Calculated properties

[PBEsol+SOC] orthorhombic Al2Mn in Fddd: density of states within about 0.2 eV of the Fermi level = 0.385 states/eV per atom, largest spin moment on one atom = 1.160 μB, largest orbital moment on one atom, in size = 0.042 μB
[PBEsol+D3(BJ)] Sr2MgZn, (110) film, about 8 Å thick, with Tl for the outermost Mg (remark: doubtful): density of states within about 0.2 eV of the Fermi level = 1.055 states/eV per atom
[r2SCAN+rVV10+SOC] tetragonal Pb2Lu (101) surface in I4/mmm, slab thickness = 14.5 Å: density of states within about 0.2 eV of the Fermi level = 0.712 states/eV per atom
[WC] RhPtCu4 in P4/mmm, (110) surface, 7.7 Å film: density of states within about 0.2 eV of the Fermi level = 0.948 states/eV per atom
[HSE06] V, (0001)-oriented film, thickness of about 11 Å, with substitution of the outermost V by Ti: density of states within about 0.2 eV of the Fermi level = 1.056 states/eV per atom
[r2SCAN+rVV10] rhombohedral CuSrBaGe in R3m: density of states within about 0.2 eV of the Fermi level = 0.679 states/eV per atom, mean Fermi velocity = 3.185 10⁵ m/s
[r2SCAN+SOC] tetragonal ZnNbTi2 (100) surface in I4/mmm, slab thickness = 7.9 Å: density of states within about 0.2 eV of the Fermi level = 1.261 states/eV per atom
[PBEsol] Cu3Ca2, (10-10)-oriented film, thickness of about 11 Å, with substitution of the outermost Ca by Eu (remark: doubtful): density of states within about 0.2 eV of the Fermi level = 0.786 states/eV per atom, spin polarisation near the Fermi level = 20.36 %
[LDA] Hf5Fe4Cu in P4/mmm, (101) surface, 9.1 Å film: density of states within about 0.2 eV of the Fermi level = 0.860 states/eV per atom
[r2SCAN] orthorhombic VNbC (100) surface in Pnma, slab thickness = 15.7 Å: density of states within about 0.2 eV of the Fermi level = 0.519 states/eV per atom
[LDA] rhombohedral Sn4CuCo (11-20) surface in R-3m, slab thickness = 6.6 Å: density of states within about 0.2 eV of the Fermi level = 0.771 states/eV per atom
[LDA] tetragonal Rh4Ru in I4/m: density of states within about 0.2 eV of the Fermi level = 1.206 states/eV per atom
[PBEsol] tetragonal GaIn2Te3 in I4/mmm: density of states within about 0.2 eV of the Fermi level = 0.439 states/eV per atom, shear modulus (Hill average) = 20.39 GPa, Young's modulus (Hill average) = 54.00 GPa, elastic constant C11 = 75.05 GPa, elastic constant C12 = 46.90 GPa, elastic constant C13 = 28.27 GPa
[r2SCAN] tetragonal AuPt2 in I4/mmm: density of states within about 0.2 eV of the Fermi level = 1.196 states/eV per atom, mean Fermi velocity = 3.716 10⁵ m/s
[HSE06] Au4InGa2 in R-3m, (10-11) surface, 7.3 Å film: density of states within about 0.2 eV of the Fermi level = 0.333 states/eV per atom
[r2SCAN+SOC] hexagonal AlPt5 (10-10) surface in P-62m, slab thickness = 4.1 Å: density of states within about 0.2 eV of the Fermi level = 1.375 states/eV per atom
[r2SCAN] cubic GaIrFeTi (110) surface in F-43m, slab thickness = 10.5 Å (remark: doubtful): density of states within about 0.2 eV of the Fermi level = 0.616 states/eV per atom, spin polarisation near the Fermi level = -29.91 %, largest spin moment on one atom = 2.648 μB
[optB88-vdW] orthorhombic ZnPdIrCa2 (100) surface in Imm2, slab thickness = 8.3 Å (remark: doubtful): density of states within about 0.2 eV of the Fermi level = 0.388 states/eV per atom
[PBEsol] cubic ZnCoY2 (110) surface in Fm-3m, slab thickness = 9.6 Å: density of states within about 0.2 eV of the Fermi level = 0.981 states/eV per atom
[PBEsol] rhombohedral WNbTa2C3 (11-20) surface in R3m, slab thickness = 7.7 Å: density of states within about 0.2 eV of the Fermi level = 0.667 states/eV per atom
[TASK] Pt3Ag2 in I4/mmm, (110) surface, 5.9 Å film: density of states within about 0.2 eV of the Fermi level = 0.947 states/eV per atom
[LDA] monoclinic FeF2 in C2/m (remark: not the ground state): density of states within about 0.2 eV of the Fermi level = 0.687 states/eV per atom, spin polarisation near the Fermi level = -100 %, largest spin moment on one atom = 3.636 μB; vs experimental value: FeF2 (P42/mnm): ordered moment = 4 μB (for Fe, 23 K)
[r2SCAN] orthorhombic Pt2Hf3Sc (110) surface in Pmc21, slab thickness = 7.9 Å: density of states within about 0.2 eV of the Fermi level = 0.804 states/eV per atom
[HSE06] hexagonal Nb2BAs (11-20) surface in P63/mmc, slab thickness = 6.7 Å: density of states within about 0.2 eV of the Fermi level = 0.391 states/eV per atom
[HISS] trigonal Cu2Ni3Ru (11-20) surface in P3m1, slab thickness = 3.8 Å: density of states within about 0.2 eV of the Fermi level = 0.281 states/eV per atom, spin polarisation near the Fermi level = -3.70 %, largest spin moment on one atom = 2.140 μB
[HSE06] SrCaRhGa in R3m, (11-20) surface, 10.6 Å film: density of states within about 0.2 eV of the Fermi level = 0.530 states/eV per atom
[r2SCAN] trigonal AlGa2Ni2 in P-3m1: density of states within about 0.2 eV of the Fermi level = 0.244 states/eV per atom
[LDA] Ti2VSi6 in C222, (001) surface, 19.4 Å film: density of states within about 0.2 eV of the Fermi level = 0.466 states/eV per atom
[PBEsol] hexagonal In3AgPt2Y3 (10-10) surface in P-62m, slab thickness = 6.7 Å: density of states within about 0.2 eV of the Fermi level = 0.884 states/eV per atom
[r2SCAN] hexagonal RuB (11-20) surface in P-6m2, slab thickness = 7.1 Å: density of states within about 0.2 eV of the Fermi level = 0.480 states/eV per atom
[PBEsol+SOC] SrBa, (10-10)-oriented film, thickness of about 11 Å, with substitution of the outermost Ba by Cs: density of states within about 0.2 eV of the Fermi level = 1.683 states/eV per atom
[SG4] tetragonal Sn5AuSb4 in I4/mmm: density of states within about 0.2 eV of the Fermi level = 0.550 states/eV per atom